Simulation summary

r²SCAN+rVV10 run on Au2InAlTe4 [#82] finished: formation enthalpy = -0.27 eV/atom
r²SCAN+rVV10 shifted to the HSE06 gap run on Tl2InAt3 [#71] finished: calculated offset of the absorption onset above the band gap = 0.10 eV, direct absorption edge (α = 10 μm⁻¹) = 2.46 eV, direct contribution to the absorption coefficient at 589 nm = 3.9 per μm, photovoltaic efficiency limit of a 0.5 μm film from direct optical transitions = 27.2 %
r²SCAN+rVV10 run on Tl4TeSe5 [I4/m] finished: centre of gravity of the occupied Te 5p states with respect to the Fermi energy = -4.24 eV, Se 4p electron count per atom (filled states) = 4.4, centre of gravity of the occupied Se 4p states with respect to the Fermi energy = -2.78 eV
r2SCAN meta-GGA run on Cs3ZrOF5 [I4mm] finished: magnitude of C_Q(O) = 3.24 MHz, frequency of the uppermost O NQR line = 0.972 MHz
r2SCAN meta-GGA run on PdPtGa4 [#123] finished: average volume per atom = 17.3 Å³ per atom
r²SCAN + SOC run on K4InI5 [#139] finished: magnitude of the valence-band spin splitting = 0.00 meV, VB spin-splitting coefficient α = 0.00 eV Å, energy separation of the spin-split conduction bands = 0.00 meV, CB spin-splitting coefficient α = 0.00 eV Å
r2SCAN meta-GGA run on Zr6CuO [#2] finished: maximum ρλ over the transport axes = 29.4 ×10⁻¹⁶ Ω m²
r2SCAN meta-GGA run on Ca2PdPt4Sb3 [#115] finished: hyperbolic spectral bandwidth Δ(ħω) = 0.00 eV, mean ε2 over 800–2500 nm (interband only, no Drude term) = 25